First-principles data

Formula & Symmetry & System & Method & Remark & Result \\
\hline
gaseous (bis(trimethylsilyl)amido)diethylindium (InEt2(hmds)) & - & C atom (bonded to 3 H and Si; C-Si 1.89 Å; one of 2 alike), one molecule in free space & r2SCAN on r2SCAN+rVV10 geometries & - & ground-state QTAIM charge of C -0.63 e; Bader atomic charge q(C) in the core-hole final state, hole charge counted -1.37 e \\
pristine Mo(110) & - & C atom (in C3H7Si; bonded to 2 H and 2 C) of reacted Si(nPr)Cl3 (split into C3H7Si (on Mo) and 3 × Cl (on Mo)), coverage 0.89 × 10¹⁴ cm⁻² & r2SCAN on r2SCAN+rVV10 geometries & other products may be lower & ground-state QTAIM charge of C 0.07 e \\
(101)-oriented α-cristobalite SiO$_{2}$ with a single-silanol surface concentration of 4.9 × 10¹⁴ cm⁻² & - & C atom (in C8H12Ir; bonded to 2 H and 2 C; one of 4 alike) of the adsorbed product of the step O-H* + Ir(EtCp)(cod) → O-Ir(cod)* + EtCpH (cod = 1,5-cyclooctadiene), coverage 0.61 × 10¹⁴ cm⁻² & r2SCAN on r2SCAN+rVV10 geometries & the product may have lower forms & ground-state QTAIM charge of C 0.04 e; Bader atomic charge q(C) in the core-hole final state, hole charge counted -1.07 e; ΔN$_{Bader}$ of the adsorbate (core-hole state minus ground state, overestimates charge transfer) 0.10; spread of initial-state C 1s binding-energy shifts over like sites (maximum minus minimum) 0.12 eV \\
RuAl (ruthenium monoaluminide) & Pm-3m & C$_\text{i}$, most stable position, C coordination: 2 Al + 4 Ru & r²SCAN & - & C Bader charge -1.53 e; carbon atomic volume V from Bader partitioning 9.5 Å³ \\
4H-SiC & P63mc & interstitial C next to interstitial N, 4H polytype, charge +1, on the Si site with 4 C at 1.89 to 1.90 Å and the C site with 4 Si at 1.88 to 1.90 Å & r²SCAN & - & C Bader charge (one atom, 0.8 Å from the defect center) -0.49 e; C Bader charge (one atom, 1.1 Å from the defect center) -0.80 e; Si Bader charge (one atom, 1.4 Å from the defect center) 2.82 e; Si Bader charge (one atom, 2.5 Å from the defect center) 2.80 e; 2-atom average of the Si net atomic charge (Bader) at 2.6 Å from the defect center 2.78 e; C Bader charge (one atom, 2.6 Å from the defect center) -1.86 e \\
gaseous triethoxoantimony (Sb(OEt)3) & - & C atom (bonded to 2 H, O and C; one of 3 alike), one molecule in free space & r2SCAN on r2SCAN+rVV10 geometries & - & ground-state QTAIM charge of C 0.51 e; Bader atomic charge q(C) in the core-hole final state, hole charge counted -0.57 e; spread of initial-state C 1s binding-energy shifts over like sites (maximum minus minimum) 0.24 eV \\
sapphire (aluminum(III) oxide) & - & C$_\text{i}$, charge +4, atom: C with 4 O at 1.37 to 1.43 Å and 2 Al at 2.18 to 2.24 Å, part of the defect & r²SCAN & metastable, as the same atoms form a lower defect & C Bader charge q (ground state) 2.10 e \\
Si(100)-(2×1) slab with one OH at the same end of every dimer in a row and one H at the opposite end & - & C atom (in C6H16HfN2; bonded to 3 H and C; one of 2 alike) of the adsorbed product of the step O-H* + O-Hf(NEtMe)3* → (O)2Hf(NEtMe)2* + HNEtMe (earlier: Hf(NEtMe)4 binds at O-H and loses NEtMe as HNEtMe), coverage 0.85 × 10¹⁴ cm⁻² & r2SCAN on r2SCAN+rVV10 geometries & the product may have lower forms & ground-state QTAIM charge of C -0.01 e; Bader atomic charge q(C) in the core-hole final state, hole charge counted -1.10 e; ΔN$_{Bader}$ of the adsorbate (core-hole state minus ground state, overestimates charge transfer) 0.10 \\
uncovered, distorted (100) face of TaN in its cubic phase & - & C atom (in C4F2; bonded to C, and to N and 2 Ta of the surface) of reacted hexafluorobutadiene (split into C4F2 (on N and Ta) and 4 × F (on Ta)), coverage 0.65 × 10¹⁴ cm⁻² & r2SCAN on r2SCAN+rVV10 geometries & the thin slab distorts; the surface is metastable, as it has a lower form; other products may be lower & ground-state QTAIM charge of C -0.18 e; Bader atomic charge q(C) in the core-hole final state, hole charge counted -0.95 e; ΔN$_{Bader}$ of the adsorbate (core-hole state minus ground state, overestimates charge transfer) 1.27 \\
gaseous benzaldehyde & - & C atom (bonded to H and 2 C; C-C 1.38 to 1.40 Å; one of 2 alike), isolated molecule & r2SCAN on r2SCAN+rVV10 geometries & - & ground-state QTAIM charge of C -0.06 e; Bader atomic charge q(C) in the core-hole final state, hole charge counted -1.22 e; spread of initial-state C 1s binding-energy shifts over like sites (maximum minus minimum) 0.15 eV \\
bare Ru(0001) & - & C atom (bonded to H, O and C, and to Ru of the surface) of intact adsorbed benzaldehyde, coverage 0.99 per nm² & r2SCAN on r2SCAN+rVV10 geometries & - & ground-state QTAIM charge of C 0.48 e; Bader atomic charge q(C) in the core-hole final state, hole charge counted -0.58 e; ΔN$_{Bader}$ of the adsorbate (core-hole state minus ground state, overestimates charge transfer) 0.88 \\
pristine Al(111) & - & C atom (bonded to 2 H, C and Zn; one of 2 alike) of intact adsorbed ZnEt2, coverage 0.91 × 10¹⁴ cm⁻² & r2SCAN on r2SCAN+rVV10 geometries & at best metastable, as a reacted form is lower & ground-state QTAIM charge of C -0.30 e; Bader atomic charge q(C) in the core-hole final state, hole charge counted -1.14 e; ΔN$_{Bader}$ of the adsorbate (core-hole state minus ground state, overestimates charge transfer) 0.61 \\
gaseous butylphosphonic acid (BuPO3H2) & - & C atom (bonded to 3 H and C), isolated molecule & r2SCAN on r2SCAN+rVV10 geometries & - & ground-state QTAIM charge of C 0.11 e; Bader atomic charge q(C) in the core-hole final state, hole charge counted -1.09 e \\
gaseous tris(diethylamido)gallium (Ga(NEt2)3) & - & C atom (bonded to 3 H and C; one of 6 alike), one molecule in free space & r2SCAN on r2SCAN+rVV10 geometries & - & ground-state QTAIM charge of C -0.02 e; Bader atomic charge q(C) in the core-hole final state, hole charge counted -1.09 e; spread of initial-state C 1s binding-energy shifts over like sites (maximum minus minimum) 0.11 eV \\
(2×2)-O_fcc/Ir(111) at θ_O = 0.25 & - & C atom (in C4H10Al; bonded to 3 H and C; one of 2 alike) of reacted AlEt3 (split into C4H10Al (on Ir and O) and C2H5 (on O)), coverage 0.98 × 10¹⁴ cm⁻² & r2SCAN on r2SCAN+rVV10 geometries & other products may be lower & ground-state QTAIM charge of C 0.02 e; Bader atomic charge q(C) in the core-hole final state, hole charge counted -1.08 e; ΔN$_{Bader}$ of the adsorbate (core-hole state minus ground state, overestimates charge transfer) 0.36; spread of initial-state C 1s binding-energy shifts over like sites (maximum minus minimum) 0.29 eV \\
HfO$_{2}$(-111) (monoclinic, clean surface) & - & C atom (bonded to 2 H, C and Ga, and to Hf of the surface) of intact adsorbed GaEt3, coverage 0.76 × 10¹⁴ cm⁻² & r2SCAN on r2SCAN+rVV10 geometries & - & ground-state QTAIM charge of C -0.43 e; Bader atomic charge q(C) in the core-hole final state, hole charge counted -1.19 e; ΔN$_{Bader}$ of the adsorbate (core-hole state minus ground state, overestimates charge transfer) 0.16 \\
gaseous dicarbonyl(cyclopentadienyl)(ethyl)ruthenium (RuCpEt(CO)2) & - & C atom (bonded to H, 2 C and Ru; one of 5 alike), one molecule in free space & r2SCAN on r2SCAN+rVV10 geometries & - & ground-state QTAIM charge of C -0.12 e; Bader atomic charge q(C) in the core-hole final state, hole charge counted -1.22 e; spread of initial-state C 1s binding-energy shifts over like sites (maximum minus minimum) 0.12 eV \\
bare TiN(100) & - & C atom (bonded to 3 C, and to Ti of the surface) of intact adsorbed benzaldehyde, coverage 0.86 per nm² & r2SCAN on r2SCAN+rVV10 geometries & - & ground-state QTAIM charge of C -0.09 e; Bader atomic charge q(C) in the core-hole final state, hole charge counted -1.25 e; ΔN$_{Bader}$ of the adsorbate (core-hole state minus ground state, overestimates charge transfer) 0.72 \\
a-InGaZnO$_{4}$ (6.9 OH/nm²) & - & C atom (bonded to 3 H and Al; C-Al 1.97 Å) of intact adsorbed AlMe2Cl, coverage 0.86 × 10¹⁴ cm⁻² & r2SCAN on r2SCAN+rVV10 geometries & one small patch, and a learned potential made the glass; the surface is metastable, as it has a lower form; a bond of the surface opens & ground-state QTAIM charge of C -0.75 e; Bader atomic charge q(C) in the core-hole final state, hole charge counted -1.35 e; ΔN$_{Bader}$ of the adsorbate (core-hole state minus ground state, overestimates charge transfer) 0.10 \\
bare CoSi$_{2}$(111) slab whose topmost trilayer is Si–Co–Si & - & C atom (in C4H12NSi; bonded to 2 H, N and C; one of 2 alike) of reacted SiH3(NEt2) (split into C4H12NSi (on Co and Si) and H (on Co and Si)), coverage 0.91 × 10¹⁴ cm⁻² & r2SCAN on r2SCAN+rVV10 geometries & other products may be lower & ground-state QTAIM charge of C 0.31 e; Bader atomic charge q(C) in the core-hole final state, hole charge counted -0.78 e; ΔN$_{Bader}$ of the adsorbate (core-hole state minus ground state, overestimates charge transfer) 0.46; spread of initial-state C 1s binding-energy shifts over like sites (maximum minus minimum) 0.07 eV \\
ordered Hf$_{0.5}$Zr$_{0.5}$O$_{2}$ & Pc & nearest-neighbor C$_\text{O}$–C$_\text{O}$ pair, polar orthorhombic phase, Hf and Zr in alternate (001) planes, charge 0, on the O site with 2 Hf at 2.12 to 2.24 Å and 2 Zr at 2.15 to 2.26 Å and the O site with 2 Hf at 2.13 to 2.25 Å and 2 Zr at 2.13 to 2.26 Å, atom: C with 1 C at 1.36 Å, 2 Zr at 2.18 to 2.21 Å and 2 Hf at 2.32 to 2.58 Å, part of the defect & r²SCAN & - & C Bader charge q (ground state) -1.02 e \\
gaseous methylamine (MeNH2) & - & C atom (bonded to 3 H and N), one molecule in free space & r2SCAN on r2SCAN+rVV10 geometries & - & ground-state QTAIM charge of C 0.38 e; Bader atomic charge q(C) in the core-hole final state, hole charge counted -0.76 e \\
pristine Rh(111) & - & C atom (in C2H5; bonded to 2 H and C, and to 2 Rh of the surface; one of 2 alike) of reacted GaEt3 (split into C2H5Ga (on Rh) and 2 × C2H5 (on Rh)), coverage 1.01 × 10¹⁴ cm⁻² & r2SCAN on r2SCAN+rVV10 geometries & other products may be lower & ground-state QTAIM charge of C -0.21 e; Bader atomic charge q(C) in the core-hole final state, hole charge counted -1.04 e; ΔN$_{Bader}$ of the adsorbate (core-hole state minus ground state, overestimates charge transfer) 0.81; spread of initial-state C 1s binding-energy shifts over like sites (maximum minus minimum) 0.13 eV \\
bare NiSi(010), in the setting Pnma, whose b is the shortest axis & - & C atom (bonded to 3 H and Al) of intact adsorbed AlMe2Cl, coverage 0.89 per nm² & r2SCAN on r2SCAN+rVV10 geometries & the thin slab distorts; the surface is metastable, as it has a lower form; at best metastable, as a reacted form is lower & ground-state QTAIM charge of C -0.74 e; Bader atomic charge q(C) in the core-hole final state, hole charge counted -1.38 e; ΔN$_{Bader}$ of the adsorbate (core-hole state minus ground state, overestimates charge transfer) 0.46 \\
pristine NiAl(110) & - & C atom (bonded to 3 H and C; 4.0 Å above the adsorbate-free surface's top heavy atom) of intact adsorbed iPrOH, coverage 1.08 × 10¹⁴ cm⁻² & r2SCAN on r2SCAN+rVV10 geometries & the hole is probably overscreened in this small cell; a charge-transfer final state, so the main line may lie higher & Bader atomic charge q(C) in the core-hole final state, hole charge counted -1.14 e; ΔN$_{Bader}$ of the adsorbate (core-hole state minus ground state, overestimates charge transfer) 0.41 \\
(0001) surface of β-Si$_{3}$N$_{4}$ with NH$_{2}$ and NH coverages of 6.0 and 6.0 nm⁻² & - & C atom (in C2H7AlN; bonded to 2 H, C and Al) of the adsorbed product of the step N-AlEt2* + NH3 → N-AlEt(NH2)* + C2H6 (earlier: AlEt3 monomer binds at N-H and loses Et as C2H6), coverage 0.67 × 10¹⁴ cm⁻² & r2SCAN on r2SCAN+rVV10 geometries & the product may have lower forms & ground-state QTAIM charge of C -0.54 e; Bader atomic charge q(C) in the core-hole final state, hole charge counted -1.25 e; ΔN$_{Bader}$ of the adsorbate (core-hole state minus ground state, overestimates charge transfer) 0.14 \\